Relaxed structures from a DFT study of Be on C's site next to interstitial H in C (Fd-3m)

They can include metastable forms and reference structures, such as a clean host or a free molecule. Learned potentials proposed many of the starting structures, and made any amorphous part.

A periodic cell (BeC255H, net moment 1 μB), relaxed in HSE06:
257
Lattice="-7.0913 7.0913 7.0913 7.0913 -7.0913 7.0913 7.0913 7.0913 -7.0913" pbc="T T T"
C 6.205 6.203 -6.204
C 7.09 5.318 -5.319
C 5.322 7.088 -5.319
C 6.205 4.432 -4.432
C 4.433 6.204 -4.432
C 7.976 6.204 -4.433
C 3.548 3.547 -3.544
C 7.091 3.546 -3.546
C 5.319 5.319 -3.545
C 2.662 2.662 -2.657
C 6.207 2.658 -2.659
C 4.435 4.433 -2.656
C 7.979 4.431 -2.661
C 2.661 6.205 -2.658
C 6.205 6.206 -2.661
C 4.429 7.98 -2.664
C 3.547 1.773 -1.772
C 1.775 3.547 -1.771
C 5.322 3.546 -1.769
C 8.869 3.542 -1.78
C 3.548 5.319 -1.77
C 7.093 5.319 -1.775
C 5.318 7.098 -1.78
C 3.543 8.867 -1.776
C 2.661 0.888 -0.884
C 7.982 2.639 -0.903
C 0.888 2.662 -0.884
C 4.436 2.66 -0.883
C 2.662 4.433 -0.883
C 6.219 4.428 -0.881
C 0.887 6.204 -0.886
C 4.434 6.21 -0.885
C 2.655 7.98 -0.89
C 0.884 9.748 -0.884
C 0.885 13.295 -0.885
C 0 0 0
C 3.546 -0.001 0.001
C 1.773 1.774 0.001
C 5.321 1.771 0.002
C 8.87 1.763 -0.004
C 0.001 3.546 0
C 3.549 3.546 0.004
C 7.112 3.522 -0.017
C 1.773 5.319 0
C 5.33 5.311 0.011
C -0.001 7.088 0.003
C 3.539 7.098 -0.001
C 1.769 8.866 0.001
C -0.002 10.636 0.001
C 8.083 4.357 0.803
C 6.13 6.348 0.811
C 2.658 -0.886 0.886
C 6.205 -0.886 0.887
C 9.75 -0.888 0.887
C 0.886 0.886 0.886
C 4.431 0.884 0.888
C 7.979 0.883 0.886
C 11.53 0.879 0.886
C 9.773 2.636 0.885
C -0.885 2.659 0.885
C 2.66 2.658 0.889
C 6.209 2.656 0.89
C 0.887 4.432 0.886
C 4.437 4.428 0.901
C -0.886 6.203 0.887
C 2.657 6.206 0.886
C 0.885 7.977 0.887
C 4.4 8.013 0.882
C -0.887 9.75 0.887
C 2.649 9.76 0.886
C 0.883 11.525 0.887
H 6.903 6.308 1.583
C 3.544 -1.772 1.772
C 7.092 -1.772 1.773
C 10.637 -1.773 1.774
C 1.77 -0.002 1.773
C 5.318 -0.001 1.773
C 8.865 -0.002 1.773
C 0 1.773 1.772
C 3.537 1.763 1.775
C 7.092 1.769 1.774
C 10.649 1.76 1.769
C -1.771 3.545 1.771
C 1.773 3.546 1.772
C 5.301 3.522 1.793
C 8.89 3.519 1.752
Be 7.092 5.094 1.774
C 0 5.318 1.771
C 3.544 5.319 1.775
C -1.773 7.091 1.773
C 1.771 7.092 1.772
C 5.266 7.145 1.758
C -0.001 8.864 1.773
C 3.529 8.882 1.771
C -1.772 10.638 1.773
C 1.767 10.642 1.772
C 2.658 -2.658 2.658
C 6.206 -2.657 2.658
C 9.752 -2.658 2.661
C 4.432 -0.887 2.658
C 7.979 -0.887 2.66
C -0.886 0.886 2.658
C 2.654 0.881 2.658
C 6.204 0.883 2.661
C 9.752 0.883 2.658
C 4.416 2.639 2.663
C -2.657 2.656 2.656
C 0.886 2.66 2.657
C 7.976 2.655 2.657
C -0.886 4.434 2.656
C 2.657 4.431 2.661
C 9.756 4.424 2.652
C -2.658 6.204 2.657
C 0.886 6.204 2.657
C 4.425 6.206 2.658
C -0.886 7.977 2.659
C 2.654 7.981 2.658
C -2.656 9.753 2.661
C 0.885 9.751 2.659
C 6.121 4.357 2.764
C 3.546 -3.543 3.543
C 7.092 -3.543 3.546
C 1.772 -1.773 3.544
C 5.322 -1.773 3.542
C 8.866 -1.773 3.547
C 0 0.001 3.544
C 3.544 -0.002 3.545
C 7.091 -0.002 3.546
C 10.636 -0.001 3.544
C -1.772 1.775 3.542
C 1.771 1.772 3.544
C 8.863 1.771 3.544
C -0.001 3.551 3.54
C -1.773 5.319 3.544
C 1.772 5.318 3.545
C 8.868 5.308 3.55
C -3.544 7.091 3.545
C 0 7.089 3.542
C 3.542 7.093 3.545
C -1.772 8.865 3.546
C 1.771 8.863 3.543
C 5.315 1.763 3.552
C 3.538 3.542 3.55
C 7.071 3.519 3.572
C 5.293 5.304 3.569
C 7.086 7.093 3.552
C 6.206 -4.429 4.432
C 4.438 -2.658 4.425
C 7.979 -2.658 4.433
C 2.66 -0.888 4.429
C 6.206 -0.888 4.432
C 0.885 0.89 4.427
C 4.43 0.881 4.434
C 7.977 0.883 4.433
C -0.887 2.669 4.422
C 2.655 2.658 4.434
C 9.748 2.659 4.429
C -2.659 4.434 4.429
C 0.885 4.434 4.43
C 7.97 4.424 4.438
C -4.42 6.206 4.444
C -0.887 6.205 4.43
C 2.656 6.204 4.433
C 6.198 6.199 4.437
C -2.657 7.979 4.434
C 0.886 7.972 4.427
C 4.432 7.977 4.431
C 2.661 9.749 4.427
C 6.204 2.636 4.455
C 4.409 4.434 4.453
C 7.09 -5.314 5.323
C 5.321 -3.545 5.316
C 3.557 -1.775 5.306
C 7.092 -1.773 5.319
C 1.772 0.001 5.315
C 5.319 -0.003 5.32
C 8.863 -0.001 5.318
C -0.002 1.791 5.301
C 3.544 1.771 5.32
C 7.088 1.76 5.33
C 1.77 3.548 5.319
C 5.313 3.541 5.326
C 8.862 3.544 5.319
C -1.774 3.551 5.314
C -3.542 5.317 5.322
C -0.001 5.32 5.317
C 3.534 5.316 5.329
C 7.089 5.316 5.32
C -5.319 7.091 5.32
C -1.772 7.09 5.319
C 1.772 7.089 5.316
C 5.317 7.09 5.32
C 0.003 8.854 5.31
C 3.547 8.863 5.316
C 6.205 -6.205 6.206
C 4.437 -4.434 6.202
C 2.68 -2.658 6.182
C 6.206 -2.659 6.204
C 0.885 -0.885 6.198
C 4.435 -0.889 6.202
C -0.891 0.921 6.172
C 2.658 0.886 6.204
C 6.205 0.879 6.211
C -2.665 2.669 6.199
C 0.885 2.666 6.201
C 4.429 2.657 6.209
C -4.434 4.433 6.205
C -0.887 4.435 6.203
C 2.652 4.433 6.211
C 6.202 4.429 6.208
C -2.657 6.206 6.207
C 0.886 6.204 6.205
C 4.43 6.203 6.207
C -0.885 7.976 6.204
C 2.662 7.972 6.202
C -0.014 0.054 7.039
C 5.321 -5.321 7.09
C 3.554 -3.55 7.086
C 1.796 -1.787 7.066
C 5.32 -1.774 7.091
C 3.547 -0.001 7.09
C -1.781 1.79 7.083
C 1.774 1.779 7.089
C 5.318 1.771 7.094
C 3.544 3.546 7.094
C -3.55 3.551 7.09
C -0.001 3.55 7.089
C -5.32 5.319 7.091
C -1.772 5.32 7.092
C 1.77 5.318 7.094
C 5.318 5.317 7.092
C 0 7.09 7.091
C 3.548 7.088 7.091
C 4.435 -2.662 7.975
C 2.664 -0.892 7.971
C 0.883 0.902 7.968
C 4.433 0.886 7.978
C -0.89 2.668 7.974
C 2.66 2.663 7.978
C -2.661 4.435 7.977
C 0.885 4.434 7.979
C 4.432 4.432 7.979
C 3.547 -1.775 8.861
C 1.779 0.001 8.858
C -0.003 1.782 8.861
C 3.55 1.778 8.863
C 1.773 3.548 8.865
C -1.774 3.55 8.863
C -0.896 0.902 9.747
C -2.663 2.666 9.748
C 0.978 -0.811 9.842
C 2.671 0.899 9.753
C 0.886 2.664 9.75
C 3.547 -3.547 10.634
C -1.775 1.779 10.638
C 1.773 1.776 10.637
C 0.889 0.899 11.535

A periodic cell (BeC255H, charge -1), relaxed in HSE06:
257
Lattice="-7.0913 7.0913 7.0913 7.0913 -7.0913 7.0913 7.0913 7.0913 -7.0913" pbc="T T T"
C 7.087 7.091 -7.088
C 6.203 6.206 -6.203
C 7.09 5.319 -5.318
C 5.317 7.092 -5.318
C 6.206 4.433 -4.43
C 4.432 6.205 -4.433
C 6.202 7.978 -4.433
C 4.43 9.75 -4.431
C 7.095 3.552 -3.541
C 5.318 5.318 -3.545
C 3.547 7.09 -3.548
C 7.086 7.092 -3.55
C 5.317 8.864 -3.545
C 3.541 10.631 -3.542
C 9.753 2.661 -2.658
C 4.434 4.432 -2.657
C 7.979 4.436 -2.658
C 2.664 6.205 -2.664
C 6.203 6.205 -2.66
C 4.431 7.977 -2.659
C 2.657 9.747 -2.658
C 6.204 2.678 -2.637
C 3.548 1.77 -1.771
C 7.096 1.777 -1.763
C 10.639 1.773 -1.771
C 1.775 3.544 -1.774
C 8.865 3.548 -1.771
C 5.322 3.556 -1.76
C 3.547 5.318 -1.774
C 7.09 5.321 -1.771
C 1.78 7.089 -1.781
C 5.317 7.091 -1.773
C 3.545 8.862 -1.771
C 1.77 10.635 -1.771
C 2.657 0.885 -0.883
C 6.206 0.887 -0.883
C 9.756 0.886 -0.88
C 0.887 2.657 -0.887
C 4.433 2.661 -0.883
C 7.98 2.661 -0.881
C 2.661 4.431 -0.887
C 6.204 4.439 -0.879
C 0.9 6.208 -0.901
C 4.432 6.205 -0.886
C 7.974 6.206 -0.889
C 2.659 7.977 -0.887
C 6.203 7.977 -0.886
C 0.885 9.75 -0.886
C 4.432 9.744 -0.88
C 2.657 11.521 -0.881
C 0.88 13.297 -0.879
C 3.545 -0.001 0.002
C 7.092 0 0.002
C 10.64 0.001 0.004
C 1.773 1.772 0.001
C 5.319 1.773 0.002
C 8.866 1.773 0.004
C 0.001 3.542 -0.002
C 3.547 3.545 0.001
C 7.091 3.548 0.003
C 1.776 5.317 -0.002
C 5.318 5.322 0.004
C 0.016 7.078 -0.014
C 3.545 7.091 0.001
C 1.771 8.863 0.002
C 5.317 8.861 0.004
C 3.545 10.635 0.004
C 1.77 12.41 0.003
C -0.826 6.144 0.829
C 2.659 -0.886 0.887
C 6.205 -0.887 0.887
C 9.751 -0.887 0.887
C 0.885 0.887 0.887
C 4.433 0.885 0.887
C 7.978 0.886 0.888
C 11.524 0.887 0.888
C -0.887 2.66 0.886
C 2.662 2.656 0.887
C 6.204 2.659 0.887
C 9.749 2.658 0.888
C 0.898 4.42 0.89
C 4.431 4.434 0.887
C 7.975 4.431 0.888
C 2.658 6.206 0.886
C 6.204 6.207 0.888
C 0.885 7.978 0.889
C 4.432 7.977 0.888
C 2.66 9.751 0.888
C 0.887 11.525 0.888
C 3.548 -1.77 1.773
C 7.092 -1.774 1.773
C 10.637 -1.774 1.773
C 1.771 0 1.772
C 5.319 -0.001 1.773
C 8.864 -0.001 1.773
C -0.002 1.774 1.772
C 3.547 1.771 1.772
C 7.088 1.77 1.773
C 10.637 1.773 1.774
C -1.774 3.547 1.774
C 1.779 3.54 1.771
C 5.318 3.547 1.772
C 8.854 3.536 1.776
C 0.011 5.307 1.764
C 3.545 5.32 1.772
C 7.09 5.319 1.773
C 1.771 7.093 1.774
C 5.318 7.092 1.773
C 0.015 8.882 1.789
C 3.545 8.864 1.774
C -1.772 10.636 1.773
C 1.782 10.647 1.776
Be -1.706 7.024 1.951
C 2.664 -2.654 2.658
C 0.885 -0.886 2.658
C 4.433 -0.886 2.658
C 7.979 -0.888 2.658
C 2.658 0.887 2.657
C 6.204 0.885 2.658
C 9.751 0.886 2.659
C 0.885 2.66 2.658
C 4.431 2.66 2.657
C 7.972 2.654 2.658
C -0.892 4.433 2.662
C 2.658 4.434 2.658
C 6.204 4.433 2.658
C 9.732 4.416 2.656
C 0.885 6.21 2.662
C 4.431 6.207 2.658
C 7.976 6.204 2.661
C 2.659 7.979 2.661
C -0.808 8.064 2.74
C -2.648 9.745 2.664
C 0.902 9.769 2.656
C 3.547 -3.544 3.545
C 1.773 -1.771 3.544
C 5.319 -1.773 3.544
C 8.866 -1.775 3.544
C 3.544 0.001 3.542
C 7.091 -0.001 3.544
C 1.768 1.774 3.541
C 5.317 1.774 3.542
C 8.862 1.771 3.545
C -0.004 3.547 3.545
C 3.544 3.55 3.541
C 7.089 3.545 3.544
C 1.771 5.322 3.545
C 5.317 5.323 3.542
C 3.545 7.093 3.546
C 1.778 8.868 3.55
C 5.319 8.862 3.544
C -3.542 10.633 3.545
C -1.795 5.3 3.568
C 8.857 5.315 3.55
C -3.565 7.068 3.571
C 0.019 7.113 3.568
C -1.75 8.883 3.571
C 4.433 -2.661 4.429
C 7.979 -2.661 4.429
C 2.656 -0.885 4.427
C 6.206 -0.887 4.429
C 0.878 0.887 4.424
C 4.429 0.889 4.426
C 7.979 0.885 4.429
C -0.889 2.658 4.434
C 2.655 2.663 4.425
C 6.203 2.662 4.427
C 0.883 4.435 4.431
C 4.432 4.44 4.424
C 7.973 4.431 4.434
C -0.889 6.207 4.435
C 2.66 6.207 4.434
C 6.204 6.206 4.432
C -2.657 7.975 4.436
C 4.432 7.978 4.432
C -4.429 9.747 4.432
C -2.659 4.413 4.453
C -4.452 6.205 4.455
C 0.905 7.977 4.453
C 5.321 -3.554 5.31
C 3.545 -1.774 5.314
C 7.094 -1.775 5.313
C 1.758 0.002 5.303
C 5.317 0.001 5.312
C -0.003 1.773 5.317
C 3.538 1.78 5.305
C 7.092 1.773 5.314
C -1.777 3.535 5.33
C 1.77 3.549 5.316
C 5.316 3.56 5.303
C -3.55 5.314 5.328
C -0.003 5.321 5.319
C 3.545 5.321 5.317
C 7.088 5.32 5.32
C -5.329 7.088 5.331
C -1.773 7.091 5.321
C 1.783 7.095 5.33
C 5.318 7.092 5.319
C 6.204 -6.205 6.206
C 4.433 -4.433 6.204
C 2.66 -2.658 6.206
C 6.202 -2.673 6.19
C 4.427 -0.887 6.194
C 2.632 0.888 6.176
C 6.205 0.891 6.194
C 0.883 2.662 6.204
C 4.43 2.686 6.176
C -0.888 4.431 6.208
C 2.657 4.435 6.204
C 6.203 4.435 6.203
C -2.66 6.204 6.208
C 0.887 6.206 6.208
C 4.432 6.206 6.206
C 3.503 0.014 7.047
C 5.304 1.815 7.047
C 5.318 -5.318 7.092
C 3.547 -3.545 7.094
C 1.771 -1.771 7.091
C 5.331 -1.789 7.077
C -0.001 0.001 7.091
C 1.767 1.774 7.087
C -0.001 3.546 7.092
C 7.089 3.547 7.091
C 3.544 3.551 7.087
C -1.773 5.318 7.093
C 1.772 5.32 7.092
C 5.318 5.319 7.091
H 5.158 0.161 7.87
C 4.364 0.954 7.866
C 4.431 -2.658 7.98
C 2.656 -0.885 7.977
C 0.885 0.886 7.978
C -0.887 2.658 7.979
C 2.659 2.659 7.978
C 6.203 2.663 7.977
C -2.659 4.432 7.979
C 0.887 4.431 7.978
C 4.432 4.433 7.978
C 3.528 -1.788 8.88
C 1.773 -0.001 8.865
C 0 1.772 8.864
C 3.554 1.764 8.866
C -1.773 3.545 8.864
C 1.773 3.545 8.863
C -0.887 0.886 9.75
C -0.885 4.431 9.75
C 4.346 -0.965 9.831
C 2.664 0.874 9.756
C -2.659 2.659 9.75
C 0.888 2.657 9.75
C 2.662 4.43 9.75
C 0 0 10.637
C 1.776 1.769 10.636
C 0.002 3.543 10.635
C 0.886 0.884 11.525
C -0.886 2.654 11.519
C 0 1.771 12.408

A periodic cell (BeC255H, net moment 1 μB), relaxed in DD-r2SCAN (17.3% exact exchange):
257
Lattice="-7.0913 7.0913 7.0913 7.0913 -7.0913 7.0913 7.0913 7.0913 -7.0913" pbc="T T T"
C 6.205 6.203 -6.204
C 7.09 5.318 -5.318
C 5.321 7.088 -5.319
C 6.204 4.432 -4.431
C 4.432 6.204 -4.431
C 7.976 6.204 -4.433
C 3.547 3.547 -3.543
C 7.091 3.546 -3.546
C 5.319 5.319 -3.545
C 2.661 2.663 -2.656
C 6.207 2.658 -2.658
C 4.435 4.433 -2.656
C 7.979 4.431 -2.661
C 2.66 6.205 -2.657
C 6.204 6.206 -2.661
C 4.429 7.98 -2.663
C 3.547 1.774 -1.771
C 1.774 3.547 -1.77
C 5.322 3.546 -1.769
C 8.869 3.542 -1.78
C 3.548 5.319 -1.77
C 7.093 5.319 -1.774
C 5.317 7.098 -1.78
C 3.542 8.867 -1.775
C 2.661 0.888 -0.883
C 7.981 2.639 -0.903
C 0.888 2.662 -0.883
C 4.436 2.66 -0.882
C 2.662 4.433 -0.883
C 6.219 4.429 -0.881
C 0.886 6.204 -0.885
C 4.433 6.21 -0.884
C 2.654 7.98 -0.889
C 0.883 9.748 -0.883
C 0.884 13.296 -0.885
C 0 0 0.001
C 3.545 -0.001 0.001
C 7.091 -0.001 0
C 1.773 1.774 0.001
C 5.32 1.771 0.003
C 8.87 1.763 -0.004
C 0 3.547 0.001
C 3.549 3.546 0.004
C 7.112 3.522 -0.017
C 1.773 5.319 0.001
C 5.329 5.311 0.012
C -0.001 7.088 0.004
C 3.538 7.098 -0.001
C 1.769 8.866 0.001
C -0.002 10.636 0.002
C 1.77 12.411 0
C 8.08 4.357 0.805
C 6.129 6.349 0.812
C 2.657 -0.886 0.887
C 6.205 -0.886 0.887
C 9.75 -0.888 0.888
C 0.886 0.886 0.887
C 4.431 0.884 0.888
C 7.979 0.883 0.886
C 11.53 0.879 0.887
C 9.773 2.636 0.886
C -0.886 2.659 0.886
C 2.659 2.658 0.889
C 6.209 2.656 0.891
C 0.886 4.432 0.887
C 4.437 4.429 0.901
C -0.886 6.203 0.887
C 2.657 6.206 0.887
C 0.884 7.977 0.887
C 4.399 8.013 0.883
C -0.888 9.75 0.888
C 2.649 9.761 0.887
C 0.883 11.525 0.887
H 6.894 6.297 1.576
C 3.544 -1.772 1.773
C 7.091 -1.772 1.774
C 10.637 -1.773 1.774
C 1.769 -0.002 1.773
C 5.318 -0.001 1.774
C 8.864 -0.002 1.773
C 0 1.773 1.772
C 3.537 1.763 1.776
C 7.092 1.769 1.774
C 10.648 1.76 1.77
C -1.772 3.545 1.771
C 1.772 3.546 1.773
C 5.301 3.522 1.795
C 8.89 3.518 1.752
Be 7.099 5.091 1.781
C -0.001 5.318 1.772
C 3.544 5.319 1.775
C -1.773 7.091 1.773
C 1.771 7.092 1.773
C 5.266 7.146 1.758
C -0.001 8.864 1.773
C 3.528 8.883 1.771
C -1.773 10.638 1.774
C 1.767 10.642 1.772
C 2.657 -2.657 2.658
C 6.206 -2.657 2.658
C 9.751 -2.658 2.661
C 4.431 -0.887 2.659
C 7.978 -0.887 2.661
C -0.886 0.886 2.658
C 2.654 0.881 2.659
C 6.204 0.883 2.661
C 9.752 0.883 2.659
C 4.415 2.639 2.664
C -2.657 2.656 2.657
C 0.885 2.66 2.658
C 7.976 2.654 2.658
C -0.886 4.434 2.656
C 2.657 4.431 2.661
C 9.756 4.424 2.652
C -2.658 6.204 2.658
C 0.885 6.204 2.658
C 4.424 6.206 2.658
C -0.887 7.977 2.659
C 2.654 7.981 2.658
C -2.657 9.754 2.661
C 0.884 9.751 2.659
C 6.122 4.357 2.763
C 3.546 -3.543 3.544
C 7.092 -3.543 3.546
C 1.772 -1.773 3.545
C 5.321 -1.773 3.543
C 8.865 -1.773 3.547
C -0.001 0.001 3.544
C 3.543 -0.002 3.546
C 7.091 -0.002 3.547
C 10.636 -0.001 3.545
C -1.773 1.775 3.543
C 1.77 1.772 3.544
C 8.862 1.771 3.544
C -0.001 3.551 3.541
C -1.773 5.319 3.544
C 1.771 5.319 3.545
C 8.868 5.308 3.55
C -3.544 7.091 3.546
C -0.001 7.089 3.543
C 3.542 7.093 3.545
C -1.772 8.865 3.546
C 1.771 8.864 3.544
C 5.314 1.763 3.552
C 3.538 3.542 3.551
C 7.07 3.518 3.572
C 5.293 5.303 3.569
C 7.085 7.093 3.552
C 6.205 -4.428 4.433
C 4.438 -2.658 4.426
C 7.979 -2.658 4.434
C 2.66 -0.888 4.429
C 6.205 -0.888 4.432
C 0.885 0.89 4.428
C 4.429 0.881 4.435
C 7.976 0.883 4.434
C -0.887 2.669 4.422
C 2.654 2.658 4.434
C 9.747 2.659 4.43
C -2.659 4.434 4.43
C 0.885 4.434 4.431
C 7.97 4.424 4.438
C -4.42 6.207 4.445
C -0.887 6.205 4.431
C 2.656 6.204 4.434
C 6.198 6.199 4.437
C -2.657 7.98 4.434
C 0.885 7.972 4.427
C 4.431 7.977 4.432
C 2.661 9.749 4.428
C 6.204 2.636 4.455
C 4.409 4.434 4.453
C 7.09 -5.313 5.323
C 5.321 -3.545 5.317
C 3.556 -1.775 5.307
C 7.092 -1.773 5.319
C 1.772 0.001 5.315
C 5.318 -0.003 5.321
C 8.863 -0.001 5.318
C -0.003 1.791 5.302
C 3.543 1.771 5.32
C 7.087 1.76 5.331
C 1.77 3.548 5.319
C 5.313 3.541 5.327
C 8.861 3.544 5.32
C -1.775 3.551 5.314
C -3.542 5.318 5.323
C -0.001 5.32 5.318
C 3.534 5.316 5.33
C 7.088 5.316 5.321
C -5.319 7.091 5.321
C -1.772 7.091 5.319
C 1.772 7.089 5.317
C 5.317 7.09 5.32
C 0.002 8.854 5.31
C 3.546 8.863 5.317
C 6.205 -6.205 6.206
C 4.436 -4.434 6.202
C 2.68 -2.658 6.183
C 6.206 -2.659 6.205
C 0.885 -0.885 6.198
C 4.434 -0.889 6.203
C -0.891 0.922 6.173
C 2.658 0.886 6.205
C 6.204 0.879 6.212
C -2.665 2.669 6.2
C 0.884 2.666 6.201
C 4.429 2.657 6.21
C -4.435 4.434 6.206
C -0.888 4.435 6.203
C 2.652 4.433 6.211
C 6.201 4.429 6.208
C -2.658 6.206 6.207
C 0.885 6.204 6.205
C 4.429 6.203 6.208
C -0.885 7.976 6.204
C 2.661 7.972 6.203
C -0.015 0.055 7.04
C 5.321 -5.321 7.091
C 3.553 -3.55 7.086
C 1.795 -1.788 7.067
C 5.319 -1.774 7.091
C 3.546 -0.001 7.091
C -1.782 1.791 7.083
C 1.774 1.779 7.089
C 5.317 1.771 7.094
C 3.543 3.546 7.094
C -3.551 3.551 7.09
C -0.002 3.551 7.09
C -1.773 5.32 7.092
C 1.769 5.318 7.095
C 5.317 5.317 7.093
C 3.547 7.088 7.092
C 4.435 -2.662 7.975
C 2.664 -0.892 7.972
C 0.883 0.902 7.969
C 4.433 0.886 7.978
C -0.891 2.668 7.974
C 2.659 2.663 7.979
C -2.662 4.435 7.977
C 0.885 4.434 7.979
C 4.431 4.432 7.98
C 3.547 -1.775 8.862
C 1.778 0.002 8.859
C -0.003 1.782 8.862
C 3.55 1.778 8.864
C 1.773 3.548 8.865
C -1.775 3.551 8.863
C -0.896 0.902 9.748
C -2.663 2.666 9.749
C 0.979 -0.807 9.844
C 2.671 0.9 9.753
C 0.886 2.664 9.751
C 3.546 -3.547 10.635
C -1.776 1.779 10.639
C 1.773 1.776 10.638
C 0.888 0.9 11.536
